zincblende zinc(II) oxide; PET-OMat-S (machine-learned potential); longitudinal speed of sound in a polycrystal 5.793 km/s; transverse speed of sound in a polycrystal 2.748 km/s; elastic Debye temperature 397.7 K; vs experimental value: ZnO (P63mc): Debye temperature = 416 K; ZnO (hexagonal, point group 6mm, P63mc): longitudinal speed of sound = 6400 m/s, or 6.4 km/s (single crystal, extensional mode); ZnO (zincite, P63mc): transverse speed of sound = 2.95 km/s
half-Heusler YNiBi (F-43m); DFT (PBEsol); longitudinal speed of sound in a polycrystal 4.253 km/s; transverse speed of sound in a polycrystal 2.467 km/s; elastic Debye temperature 292.1 K
NbNi3 (Pm-3m); MACE-MPA-0 (machine-learned potential); longitudinal speed of sound in a polycrystal 5.812 km/s; transverse speed of sound in a polycrystal 2.908 km/s; elastic Debye temperature 417.2 K
L12 ZrIr3; PET-OMat-S (machine-learned potential); longitudinal speed of sound in a polycrystal 5.145 km/s; transverse speed of sound in a polycrystal 2.959 km/s; elastic Debye temperature 390.5 K
KPbCl3 (Pm-3m); SevenNet-l3i5 (machine-learned potential); longitudinal speed of sound in a polycrystal 3.189 km/s; transverse speed of sound in a polycrystal 1.636 km/s; elastic Debye temperature 163.7 K
antiperovskite Ca3PbO; MACE-MPA-0 (machine-learned potential); longitudinal speed of sound in a polycrystal 4.706 km/s; transverse speed of sound in a polycrystal 2.881 km/s; elastic Debye temperature 330.1 K
TlBiO3 (Pm-3m); PET-OMat-S (machine-learned potential); longitudinal speed of sound in a polycrystal 4.141 km/s; transverse speed of sound in a polycrystal 2.303 km/s; elastic Debye temperature 302.1 K
copper germanide (Pm-3m); PET-MAD-S 1.6 (machine-learned potential); longitudinal speed of sound in a polycrystal 4.416 km/s; transverse speed of sound in a polycrystal 2.109 km/s; elastic Debye temperature 305.2 K
rock-salt SnS (Fm-3m); vdW-DF-cx; longitudinal speed of sound in a polycrystal 4.674 km/s; transverse speed of sound in a polycrystal 2.627 km/s; elastic Debye temperature 299.6 K; vs experimental value: SnS (Pnma): longitudinal speed of sound = 3715 m/s (ultrasonic pulse echo), transverse speed of sound = 1701 m/s, or 1.701 km/s (ultrasonic pulse echo), Debye temperature = 190 K (effective lattice temperature seen by Sn, high-temperature region, 119Sn Mössbauer recoil-free fraction)
BaAl2 (Fd-3m); PET-OMat-S (machine-learned potential); longitudinal speed of sound in a polycrystal 4.793 km/s; transverse speed of sound in a polycrystal 3.049 km/s; elastic Debye temperature 337.1 K
Be4SeS3 (P-43m); PET-OMat-S (machine-learned potential); longitudinal speed of sound in a polycrystal 7.690 km/s; transverse speed of sound in a polycrystal 4.637 km/s; elastic Debye temperature 616.4 K
Pt3Fe (Pm-3m), on the lattice of Pt3Sn; PET-OMat-S (machine-learned potential); longitudinal speed of sound in a polycrystal 3.557 km/s; transverse speed of sound in a polycrystal 1.752 km/s; elastic Debye temperature 229.0 K